compound, case, method, remark, result
a-InGaZnO (In:Ga:Zn = 1:3:6), "O atom (bonded to 1 In, 1 Ga and 1 Zn at 1.84 to 2.10 Å), no defects, quench #7", LAK on r2SCAN geometries, such values missed their lab check; a learned potential made the glass, NQCC C_Q for ¹⁷O 4.40 MHz
amorphous InGaO_x (In/Ga = 1/1), "O atom (bonded to 1 In and 2 Ga; 3.37 Å from the defect) at an O vacancy holding one H (charge -1; as H on metal; the missing O was bonded to 2 In and 1 Ga; nearest metals Ga at 1.9 Å, In at 2.3 Å, In at 2.5 Å, In at 3.6 Å and Ga at 3.7 Å)", HSE06 on r2SCAN geometries, "such values missed their lab check; a learned potential made the glass; it may ionize in a larger cell; metals trap two of the electrons, and in HSE06 such forms are almost never as stable as charge +1", NQCC C_Q for ¹⁷O 5.33 MHz
a-InGaZnO (In:Ga:Zn = 3:2:1), "O atom (bonded to 3 In and 1 Zn at 2.06 to 2.27 Å), no defects, quench #5", LAK on r2SCAN geometries, such values missed their lab check; a learned potential made the glass, NQCC C_Q for ¹⁷O 2.87 MHz
a-InGaZnO (In:Ga:Zn = 2:3:1), "O atom (bonded to 2 In and 1 Ga; 3.17 Å from the defect) at an O vacancy holding two H (charge +2; as one H on metal and a hydroxyl; the missing O was bonded to 1 In and 2 Ga; nearest metals Ga at 1.9 Å, In at 1.9 Å, Ga at 3.1 Å, Ga at 3.2 Å and Ga at 3.6 Å)", HSE06 on r2SCAN geometries, such values missed their lab check; a learned potential made the glass; includes a lasting rearrangement of the glass, NQCC C_Q for ¹⁷O 5.66 MHz
a-InGaZnO (In:Ga:Zn = 5:1:6), "O atom (neighbours Zn at 1.98 Å (which has 3 O), In at 2.05 Å (3 O), In at 2.20 Å (6 O), Zn at 2.38 Å (5 O); 2.9 Å from the defect) at an O vacancy holding one H (charge -1; as H on metal; the missing O was bonded to 1 In and 2 Zn; nearest metals Zn at 1.9 Å, Zn at 2.0 Å, In at 2.4 Å, In at 2.7 Å and Zn at 2.8 Å)", HSE06 on r2SCAN geometries, "such values missed their lab check; a learned potential made the glass; metals trap two of the electrons, and in HSE06 such forms are almost never as stable as charge +1", NQCC C_Q for ¹⁷O -2.35 MHz; EFG asymmetry parameter η 0.75
amorphous In-Ga oxide (In:Ga = 2:1), "O atom (bonded to 4 In; 3.99 Å from the defect) at an O vacancy (charge 0; the missing O was bonded to 2 In and 1 Ga; nearest metals Ga at 1.6 Å, In at 1.9 Å, In at 2.6 Å, Ga at 3.1 Å and In at 3.6 Å)", r²SCAN, such values missed their lab check; a learned potential made the glass, NQCC C_Q for ¹⁷O 3.02 MHz; EFG asymmetry parameter η 0.39
amorphous GaZnO_x (Ga/Zn = 5/1), "O atom (bonded to 2 Ga and 1 Zn; 2.58 Å from the defect) at an O vacancy (charge 0; the missing O was bonded to 3 Ga; nearest metals Ga at 1.4 Å, Ga at 1.6 Å, Ga at 2.0 Å, Ga at 2.8 Å and Zn at 3.1 Å)", LAK on r2SCAN geometries, such values missed their lab check; a learned potential made the glass, NQCC C_Q for ¹⁷O 4.28 MHz
amorphous InZnO_x (In/Zn = 1/5), "O atom (bonded to 4 Zn; 2.91 Å from the defect) at an O vacancy holding one H (charge +1; as H on metal; the missing O was bonded to 2 In and 2 Zn; nearest metals Zn at 2.0 Å, In at 2.2 Å, Zn at 2.3 Å, In at 2.4 Å and In at 2.8 Å)", LAK on r2SCAN geometries, such values missed their lab check; a learned potential made the glass, NQCC C_Q for ¹⁷O 3.59 MHz